Calculations on ceria (CeO2) with HSE yield a computed band gap of 3.51 eV. When it is measured, the band gap is 3.2 eV (approximate value).

Calculations on MgSc2GeO6 (R3) with r2SCAN+D3(BJ)-ATM yield a computed band gap of 5.10 eV.

With HSE, we obtain for Zn3Al2S5Se (R3) a computed band gap of 3.45 eV.

Calculations on In4GaAs2Bi3 (R3m) (with the lattice vectors of In4GaAs2Sb3) with HISS yield a computed band gap of 0.00 eV.

With TM, we obtain for ScPt2Ga (P4/mmm) a computed band gap of 0.00 eV.

With HSE, we obtain for TiO (P-62m) (+3% biaxial strain in the (0001) plane) a computed band gap of 0.00 eV.

Calculations on CuPN2 (I-42d) (+2.25% uniaxial strain along [110], other dimensions held) with r²SCAN yield a computed band gap of 2.17 eV.

Calculations on tetragonal PbTiO3 (P4mm) (+3% biaxial strain in the (100) plane) with GGA-PBEsol yield a computed band gap of 1.74 eV.

With HSEsol, we obtain for BaZn3Al4 (P4/mmm) (on the lattice of CaZn3Al4) a computed band gap of 0.00 eV.

Calculations on CaAl2C2 (P-3m1) with M06-SX yield a computed band gap of 1.73 eV.

Calculations on CuAsS (P-3m1) with optPBE-vdW yield a computed band gap of 0.00 eV.

Calculations on K3H2F (I4/mmm) with DD-r2SCANH yield a computed band gap of 7.22 eV.

With HSE, we obtain for ZrVP (I4/mmm) a computed band gap of 0.00 eV.

Calculations on CaInAuAl (Cmc21) with HSE yield a computed band gap of 0.00 eV.

Calculations on AgSn2Te3 (Immm) (+1% uniaxial strain along [010]) with HSE03 yield a computed band gap of 0.00 eV.

With WC, we obtain for CsRbLiInH6 (P3m1) (-1.6% biaxial strain parallel to (0001)) a computed band gap of 1.50 eV.

With HISS, we obtain for Cu2HgGeS2Te2 (Fmm2) (with the lattice vectors of Cu2HgSnS2Te2) (remark: doubtful) a computed band gap of 0.96 eV.

Calculations on Hf2WSi6 (C222) with HISS yield a computed band gap of 0.00 eV.

With HSE06+D3, we obtain for ordered Mg0.5Cd0.5At2 (I41/a) a computed band gap of 2.53 eV.

With HISS, we obtain for In2Ga2AlSb5 (Imm2) a computed band gap of 0.99 eV.

With vdW-DF-cx, we obtain for Ir10NiPt (I4/mmm) a computed band gap of 0.00 eV.

With HSE, we obtain for ordered Rb1.5K0.5S (P-4m2) a computed band gap of 2.94 eV.

Calculations on EuTi2Ir2 (I4/mmm) (with the lattice vectors of CaTi2Ir2) with GGA-PBEsol yield a computed band gap of 0.00 eV.

Calculations on BaScMg (Imma) with LDA yield a computed band gap of 0.00 eV.

Calculations on AgInTe2 (I-42d) (at 0.5 GPa) with HSE yield a computed band gap of 1.01 eV. In the lab, AgInTe2 (chalcopyrite, I-42d) at ambient pressure shows a band gap of 0.96 eV.

Calculations on ordered Ba2.5Sr0.5OS2 (C2/m) with GW (G₀W₀@r2SCAN) yield a computed band gap of 3.52 eV.

Calculations on ordered NaSn0.5Ge0.5Cl3 (R3) with PBEsol0 yield a computed band gap of 5.26 eV.

Calculations on PtAg2Au (P4/mmm) with HSE12 yield a computed band gap of 0.00 eV.

With MS2, we obtain for Ti3NiRh2 (P4/mmm) a computed band gap of 0.00 eV.

With HSE, we obtain for thortveitite (scandium disilicate) a computed band gap of 6.37 eV.

With GGA-PBEsol, we obtain for Ag2Zn4AlSi (P-6m2) a computed band gap of 0.00 eV.

With AM05, we obtain for Ba3In4O9 (R-3) a computed band gap of 1.60 eV.